Calculated properties

With ωB97M-V/C-PCM//B3LYP-D4, we obtain for HF-mediated Ge–Si bond scission in the SiGe model cluster Ge(OH)<sub>2</sub>F-SiH<sub>3</sub> in water (3 added explicit waters, c(etchant) = 1 mol/L, along the associative path) (remark: this method missed its lab check) a complexation free energy at 25 °C (reactant complex minus separated reactants) of 21.3 kJ/mol, a free energy of TS1 with respect to the isolated reactants at 25 °C (Ge–F formation with 2 H transfers) of 26.0 kJ/mol, a Gibbs free energy change for forming the intermediate adduct from the separated reactants at 25 °C of 23.1 kJ/mol, a free-energy change from the separated reactants to the second transition state (Ge–Si bond scission accompanied by hydrogen transfer) at 25 °C of 193.1 kJ/mol and a G<sub>rel</sub> of the product complex (25 °C, reference: infinitely separated reactants) of 8.3 kJ/mol. Calculations on the gas-phase dissociation Sn(iPr)(NMe2)2⁺ → Sn(NMe2)2 + iPr⁺ with ωB97M-V//ωB97X-D3(BJ) (remark: not checked against measurements) yield a D(0 K) of 1.92 eV. With HSE06 on r²SCAN geometries, we obtain for an O atom (neighbours Ga at 1.86 Å (which has 4 O), Ga at 1.87 Å (5 O), Ga at 1.90 Å (4 O); 2.49 Å from the defect) at an O vacancy holding one H (charge +1; as H on metal; the missing O was bonded to 3 Ga; nearest metals Ga at 1.8 Å, Ga at 2.2 Å, Ga at 2.3 Å, Ga at 2.8 Å and Ga at 3.4 Å) in amorphous In-Ga-O with In:Ga = 1:5 (remark: such values missed their lab check; a learned potential made the glass) a nuclear quadrupole coupling constant C_Q of ¹⁷O of 5.63 MHz and an asymmetry parameter η of the electric field gradient tensor of 0.46. Calculations on gaseous In(OMe)2⁺ (singlet, cation of: dimethoxoindium) with ωB97X-D3(BJ) yield a stockholder (Hirshfeld) charge on In of 1.14 e and a net charge of each methoxo ligand from Hirshfeld analysis of -0.07 e.